First-principles data

| Crystal | Space group | System | Theory | Four-phonon scattering fraction for heat-carrying phonons at 800 K (BTE, HSE06) [%] | Phonon mean free path at 50% cumulative lattice thermal conductivity at 800 K (BTE, HSE06) [nm] |
|---|---|---|---|---|---|
| HfTe$_{4}$ | P4/mcc | temperature: 800 | HSE | 7.0 | 17.6 |